Simulation summary

Task: estimate the rev-vdW-DF2 result for NH3* dissociation to NH2* + H* on Cl/Rh(211) with 5.6 Cl atoms/nm² (periodic surface cell of 1.07 square nanometres) (remark: the barrier may be too high, as the path starts above the reactants' lowest state; the layer rearranges into a higher form than its reference, and a lower one may exist).
Answer: N-H distance in the transition state (breaking bond) 1.43 Å, magnitude of the transition state's imaginary frequency (rigid slab) 1183 cm-1, net Bader charge on the adsorbate in the transition state -0.02 e and zero-point correction to the forward barrier -0.23 eV